TaBe3 in R-3m, r2SCAN structure / DFT-HSE06 / ballistic conductance per area (across the (0001) plane) 0.362 ×10¹⁵ S/m² / ballistic conductance per area (across the (10-10) plane) 0.421 ×10¹⁵ S/m² / ballistic conductance per area (across the (11-20) plane) 0.415 ×10¹⁵ S/m² / ballistic conductance per area (across the (10-11) plane) 0.419 ×10¹⁵ S/m²
2×1-reconstructed Si(001), otherwise H-terminated, reaction C2H4(g) → C2H4* (addition to dangling bonds; one C atom bonds to each site) at the two atoms of one dimer (bare Ge and bare Ge), 2.36 nm² cell / transition-state theory on ωB97M-V//r²SCAN+rVV10 (remark: r2SCAN+rVV10 missed its lab check on barriers) / log10 of the rate of crossing the barrier in s⁻¹ (from the gas at 1 Torr, per free site, 400 °C) 2.5 / log10 of the rate of crossing the barrier in s⁻¹ (from the gas at 1 Torr, per free site, 600 °C) 2.4 / log10 of the rate of crossing the barrier in s⁻¹ (from the gas at 1 Torr, per free site, 800 °C) 2.4 / log10 of the rate of crossing the barrier in s⁻¹ (from the gas at 1 Torr, per free site, 1000 °C) 2.4 / log10 of the rate constant of crossing the barrier in s⁻¹ (from the adsorbed state, 400 °C) 8.3 / log10 of the rate constant of crossing the barrier in s⁻¹ (from the adsorbed state, 600 °C) 9.2
gaseous PMe2(NH2) / PBE0-D3(BJ) / dipole moment 1.66 D / HOMO energy -6.45 eV / calculated HOMO-LUMO gap 6.21 eV / zero-point energy 266.8 kJ/mol / standard entropy at 298 K 327 J/(mol K) / harmonic wavenumber of the strongest infrared band 484 cm-1
slab model of the monoclinic HfO2 (010) surface (P21/c, free-standing, 3 cation layers), bare / r²SCAN+rVV10 (remark: not checked against measurements; it may have no barrier to the lower form; only metastable) / spacing between cation layers 1 and 2 (counted from the surface, mean of both faces) 2.583 Å
CH3C(CH3)N(a) → CH3C(CH2)N(a) + H(a) on the Si-terminated (110) face of Mo3Si / harmonic transition-state theory on RPBE//rev-vdW-DF2 / log10 of the forward rate constant in s⁻¹ (200 °C) 0.5 / log10 of the forward rate constant in s⁻¹ (300 °C) 2.5 / log10 of the forward rate constant in s⁻¹ (400 °C) 3.9 / log10 of the backward rate constant in s⁻¹ (300 °C, per site at unit coverages) 8.7
gaseous MnCl(CO)4⁺, sextet, cation of: tetracarbonylchloromanganese / ωB97X-D3(BJ) / Mn-Cl distance 2.182 Å / shortest Mn-C distance (center to ligand) 2.357 Å / longest Mn-C distance (center to ligand) 2.446 Å / smallest C-Mn-C angle 88 degrees / largest C-Mn-C angle 170 degrees / smallest C-Mn-Cl angle 95 degrees
amorphous oxide with a metal composition of In:Ga:Zn = 4:1:1, O atom (bonded to 2 In and 2 Ga; 3.85 Å from the defect) at an O vacancy (charge +2; the missing O was bonded to 4 In; nearest metals In at 2.3 Å, In at 2.3 Å, In at 2.5 Å, In at 2.6 Å and Ga at 3.7 Å) / DFT-r2SCAN (remark: such values missed their lab check; a learned potential made the glass; the sign means little, as η is near 1) / quadrupole coupling C_Q of ¹⁷O -2.57 MHz / field-gradient asymmetry η 0.90
CHCHCHC_ads → CCHCHC_ads + H_ads on aluminum-terminated theta-phase CuAl2(001) / rev-vdW-DF2 (remark: not checked against measurements) / reaction energy (each species adsorbed separately) 0.59 eV
clean Cu(111) surface, reaction [C6H6N]* + HfCp2Cl2 → Cl* + [C6H6N]Hf(C5H5)2Cl (HfCp2Cl2 = dichlorobis(cyclopentadienyl)hafnium) at a full inhibitor layer of aniline (bound by aniline → C6H6N* + ½ H2; 5.4 per nm²), 1.48 nm² cell / r²SCAN+rVV10 (remark: a surface atom is drawn up, over an unknown barrier; an inhibitor lifts off the surface, over an unknown barrier; an unconfirmed saddle) / reacting Hf-N distance at the transition state 3.04 Å / reacting Hf-Cl distance at the transition state 2.53 Å / reacting Cl-Cu distance at the transition state 2.37 Å / reacting N-Cu distance at the transition state 1.92 Å
HfZrO4 in P21, P on Hf's site, an ordered alloy / DD-RSH-CAM (remark: this method missed its lab check) / highest stable charge 1 e / lowest stable charge -1 e
clean C54 TiSi2(001) surface, surface Ti atom (bonded to H and 8 Si, and to C of the adsorbate; level with the adsorbate-free surface's top heavy atom; one of 2 alike) beside intact adsorbed GaEt3, coverage 0.64 per nm² / r²SCAN ΔSCF on r²SCAN+rVV10 geometries (remark: its lab check passed, but had no case like this; the thin slab distorts; the surface is metastable, as it has a lower form; its calibration, in a metal, may not carry over; at best metastable, as a reacted form is lower) / core-level Ti 2p3/2 binding energy (from the Fermi level, calibrated to one measured line) 453.83 eV
N2H4* dissociation to 2 NH2* on Rh(111) pre-covered with 6.0 Cl atoms/nm², 1.01 nm² cell / harmonic transition-state theory on optB88-vdW//rev-vdW-DF2 (remark: the same calculation in rev-vdW-DF2 missed its lab check on clean surfaces' barriers; the barrier may be too low, as DFT didn't follow the whole path) / log10 of the forward rate constant in s⁻¹ (200 °C) 7.8 / log10 of the forward rate constant in s⁻¹ (300 °C) 9.0 / log10 of the forward rate constant in s⁻¹ (400 °C) 9.9 / log10 of the backward rate constant in s⁻¹ (300 °C, per site at unit coverages) 2.8
GaN, Pt interstitial (Pt_i) / DD-RSH-CAM / distance from the Pt atom to its nearest neighbour, N (charge +4) 2.05 Å / distance from the Pt atom to its nearest neighbour, N (charge +2) 1.79 Å / distance from the Pt atom to its nearest neighbour, N (charge +1) 1.89 Å / distance from the Pt atom to its nearest neighbour, N (charge 0) 1.97 Å
Ga-Zn-O in the amorphous phase (Ga:Zn at. ratio 5:1), Ga atom (neighbours O at 1.84, 1.85, 1.85 and 1.96 Å; nearest metal Ga at 3.04 Å; 4.51 Å from the defect) at an O vacancy (charge +1; the missing O was bonded to 3 Ga; nearest metals Ga at 1.6 Å, Ga at 2.0 Å, Ga at 2.1 Å, Zn at 3.1 Å and Ga at 3.1 Å) / HSE06 on r²SCAN geometries (remark: not checked against measurements; a learned potential made the glass; this method's Ga and In couplings were 30 to 70% too small in two measured radicals; the isotropic part lacks core polarization; this form is never the stable one in HSE06) / isotropic ⁶⁹Ga hyperfine coupling 105 MHz / principal ⁶⁹Ga hyperfine value (smallest in size) 102 MHz / principal ⁶⁹Ga hyperfine value (middle in size) 103 MHz / principal ⁶⁹Ga hyperfine value (largest in size) 111 MHz
4H-SiC, B interstitial (B_i), 4H polytype, charge +3, C3v symmetry, local vibrational mode: the highest of 2, in a phonon gap / PBEsol at r²SCAN's lattice (remark: its lab check passed, but had no case like this) / harmonic wavenumber 652 cm-1
Rh(C2H5)(CO)2* → Rh(CO)2* + C2H5* on Al/Rh-terminated RhAl(110) / r²SCAN+rVV10//rev-vdW-DF2 (remark: the same calculation in rev-vdW-DF2 missed its lab check) / activation barrier from the adsorbed reactant 0.69 eV
amorphous oxide with a metal composition of In:Ga:Zn = 2:3:1, metal with a share of the trapped electrons at an O vacancy holding one H (charge -1; with two electrons trapped on metals) / LAK ΔSCF on r²SCAN geometries (remark: not checked against measurements; a learned potential made the glass; without the cell's charged background, about 0.2 eV higher per unit of positive charge; most sites may ionize in a larger cell; some sites include a lasting rearrangement of the glass; most sites are probably less stable than at charge +1) / core-level In 3d binding-energy shift (relative to its element's mean in the defect-free film, mean over 5 sites where that is In) -0.31 eV / core-level In 3d binding-energy shift (relative to its element's mean in the defect-free film, lowest of 5 sites where that is In) -0.69 eV / core-level In 3d binding-energy shift (relative to its element's mean in the defect-free film, highest of 5 sites where that is In) 0.22 eV
SiOₓ (amorphous, x = 1.5, cell formula Si44O66), one H2 molecule / transition-state theory on rev-vdW-DF2 on r²SCAN+rVV10 geometries (remark: not checked against measurements; the glass is a bond-switching model; uncertain by an order of magnitude or more; a real film may be far more permeable) / log10 of the permeability in mol/(m s Pa) (dilute gas, 25 °C, median over 5 cells) -20.2 / log10 of the permeability in mol/(m s Pa) (dilute gas, 200 °C, median over 5 cells) -17.5 / log10 of the permeability in mol/(m s Pa) (dilute gas, 400 °C, median over 5 cells) -16.1 / log10 of the permeability in mol/(m s Pa) (dilute gas, 900 °C, median over 5 cells) -14.6
(101)-oriented α-cristobalite SiO2 with surface concentrations of 2.4 × 10¹⁴ OSi(CH3)3/cm² and 2.4 × 10¹⁴ OH/cm², O atom (in a molecule with no bond to the surface; bonded to C; accepting 2 H bonds from O) of intact adsorbed acetylacetone (enol), coverage 0.61 per nm² / r²SCAN ΔSCF on r²SCAN+rVV10 geometries (remark: not checked against measurements; one of several forms of this termination; at best metastable, as a reacted form is lower) / core-level O 1s binding-energy shift (relative to O bonded to C in gaseous Hacac) -0.30 eV / initial-state part of the O 1s shift (relative to O bonded to C in gaseous Hacac) 0.68 eV / final-state (screening) part of the O 1s shift (relative to O bonded to C in gaseous Hacac) -0.98 eV
amorphous oxide with a metal composition of In:Ga:Zn = 10:1:1, mean spectrum of 8 random O atoms, defect-free, quenched sample 3, 1 eV broadening, energy scale calibrated to ZnO's measured peak / LAK with a full core hole on r²SCAN geometries (remark: not checked against measurements; a learned potential made the glass) / peak cross-section of the O K-edge absorption (1st of 3 peaks) 0.78 Mb / peak cross-section of the O K-edge absorption (2nd of 3 peaks) 0.81 Mb / peak cross-section of the O K-edge absorption (3rd of 3 peaks) 0.66 Mb
isolated system of one neutral boron atom and one neutral tin atom, lowest electronic state found, classical scattering by the repulsive part of the potential, Sn striking B at rest, by laboratory energy / scalar-relativistic r²SCAN (remark: not checked against measurements) / nuclear stopping cross section (at 1198 eV) 481 eV Å² / nuclear stopping cross section (at 3594 eV) 807 eV Å² / nuclear stopping cross section (at 11981 eV) 1250 eV Å² / nuclear stopping cross section (at 35944 eV) 1590 eV Å²
the gas-phase ion-pair formation e⁻ + GaMe2(PH3) → GaMe2⁻ + PH3⁺ + e⁻ / ωB97M-V//ωB97X-D3(BJ) (remark: not checked against measurements) / thermochemical threshold energy at 0 K 9.08 eV
amorphous Al2O3 with 7.2 OH/nm², tricarbonyl(cycloheptatriene)molybdenum adsorbed on a full inhibitor layer of (dimethylamino)trimethylsilane (bound by SiMe3(NMe2) + H* → SiC3H9* + C2H7N; 2.7 per nm²), 1.11 nm² cell / r²SCAN+rVV10 (remark: not checked against measurements; one patch of a glass that a learned potential made; the slab has a lower form) / molecular adsorption energy (negative if bound) -0.83 eV
NiAl in Pm-3m, step (edge ∥ [011]) on the (100) surface (Al termination), unreconstructed, one layer high, from the vicinal (5 -1 1) surface with terraces 10.1 Å wide, third lowest-energy edge termination in PBEsol at midway chemical potentials, whose least coordinated atom is Al with 4 neighbours, with 1 more Al atom per period than the crystal and its terraces would have, for the Al atom with 4 neighbours within 2.98 Å / DFT-PBEsol / outward displacement from the bulk site (normal to the vicinal surface) -0.21 Å / mean change in its bond lengths from the bulk -4.2 %
(111)-oriented bixbyite In2O3 with a hydroxylated surface (bridging OH: 3.4 nm⁻²), band of the Si-O stretch of O bonded to two In and Si (one mode per cell) at the reacting site after the step O-H* + SiMe3(NMe2) → O-SiMe3* + HNMe2, 1.8 nm² cell / DFT-PBEsol (remark: not checked against measurements; the product may have lower forms) / infrared intensity (per cell, field normal to the surface) 180 km/mol
Al3Lu in Pm-3m / PBEsol + defect scattering theory (remark: not checked against measurements; this defect holds the excess only below a site fraction of about 6e-09 at 400 °C) / residual resistivity per at.% of excess Lu (dilute limit, with Al vacancy as the compensating defect) 44.0 μΩ cm
bare Si(001) slab with the (2×1) reconstruction, band of the Si-Si stretch of SiH2 bonded to Cl and Si (mixed with the motion of the slab's own bonds; one mode per cell) at the reacting site after the step SiH3Cl(g) → SiH2Cl* + H* (at the two atoms of one dimer (bare Si and bare Si)), 2.4 nm² cell / DFT-PBEsol (remark: not checked against measurements; the product may have lower forms) / infrared intensity (per cell, field normal to the surface) 0.1 km/mol
bare Co(0001), reaction HfCp(OMe)3 → Hf(OMe)3* + C5H5* (HfCp(OMe)3 = (cyclopentadienyl)trimethoxohafnium), 0.84 nm² cell / r²SCAN+rVV10 (remark: this method missed its lab check on barriers; crowded by its periodic images; the saddle covers only part of the step; the saddle may be that of another motion) / activation barrier (from the adsorbed state) 0.63 eV / transition-state energy (relative to the separated reactants) -1.44 eV
Y2Ni2In in Cmmm, r2SCAN structure, axes c < a < b / HSE06 + Boltzmann transport with a constant mean free path (remark: the same calculation in r2SCAN missed its lab check; so anisotropic that a polycrystal's value can lie far from the mean) / apparent carrier density from the size of the mean Hall coefficient at 295 K 4.14 ×10²² cm⁻³ / Hall mobility at 295 K per nm of mean free path 1.06 cm²/(V s)
isolated system of one neutral carbon atom and one neutral yttrium atom, lowest electronic state found, relative to the separate atoms / scalar-relativistic ωB97M-V (remark: not checked against measurements) / interaction energy (0.125 Å apart) 10893.1 eV / interaction energy (0.15 Å apart) 7857.2 eV / interaction energy (0.2 Å apart) 4571.3 eV / interaction energy (0.25 Å apart) 2965.9 eV / interaction energy (0.3 Å apart) 2000.3 eV / interaction energy (0.35 Å apart) 1374.2 eV
Si-N bond breaking by acid hydrolysis (H3O⁺ in water, Si3N4 cluster model Si(OH)3-NHSiH3), 3 further explicit waters, etchant at 1 mol/L, associative path / PBE0-D3(BJ)/SMD//B3LYP-D4 (remark: this method missed its lab check; the change with temperature is unreliable; ωB97M-V's Si-N barriers are far below those from measured etch rates) / log10 of the Eyring rate per bond in s⁻¹ (80 °C, 1 mol/L of etchant) 4.7 / log10 of the Eyring rate per bond in s⁻¹ (160 °C, 1 mol/L of etchant) 4.2
transition state for the gas-phase addition reaction WOF4 + BH3 → WH(BH2O)F4, singlet path, step 1 of 2 / ωB97X-D3(BJ) / B-H distance (bond that the reaction breaks) 1.21 Å / B-H Mayer bond order (bond that the reaction breaks) 0.90 / W-H distance (bond that the reaction forms) 2.56 Å / W-H Mayer bond order (bond that the reaction forms) 0.08 / B-O distance (bond that the reaction forms) 1.89 Å / B-O Mayer bond order (bond that the reaction forms) 0.32